formula, symmetry, system, theory, density of states N(E) averaged over approximately E_F ± 0.4 eV [states/eV per atom]
Si6C, R3m, "Al replacing C (Al_C) (site 1 of 2), 1 in 8", HISS, 0.102